Simulation summary

vdW-DF3-opt1 predicts that substitutional C on the N site (next to 2 Ti and 2 Zr) in ZrTi<sub>2</sub>N<sub>4</sub> [Cmcm] (1 out of 24) has a density of states within about 0.4 eV of the Fermi level of 0.161 states/eV per atom.

PBEsol gives Y2Pd3Ga4Al [P-4m2] (remark: doubtful: it relaxed to a cell whose proportions differ from the given one's by over 8%) a density of states within about 0.4 eV of the Fermi level of 0.518 states/eV per atom.

LDA gives Ba6GaBi2 [P-62m] a density of states within about 0.4 eV of the Fermi level of 0.986 states/eV per atom.

HSE06 gives a neutral missing Ga atom (3-fold site) in YGa<sub>6</sub> [P4/nbm] (28 atoms/cell) a density of states within about 0.4 eV of the Fermi level of 0.226 states/eV per atom.